- orthorhombic CaPdIn in Pnma, no. 62: r2SCAN+rVV10 bulk elastic modulus 71 GPa
- orthorhombic LaTl2Bi2 in Cmcm, no. 63: Meep, on r2SCAN+rVV10 extinction ratio of the wire-grid polariser at a wavelength of 248 nm 22.1 dB, wire-grid transmission for the passed polarisation at 248 nm 49 %